DFT results

According to r2SCAN molecular dynamics, the recoil ejection of As from the surface of pristine GaAs(110) (kick 25° from the outward normal at a random open azimuth to the As atom, which has 3 As-Ga bonds to the surface and is outermost, 1.35 nm² cell at 0 K, one trajectory after a recoil of 9.215 eV) has a height of the As atom above its initial position at 123.11 fs of 3.51 Å, a height of the As atom above its initial position at 159.6 fs of 4.05 Å and a height of the As atom above its initial position at 194.37 fs of 4.51 Å.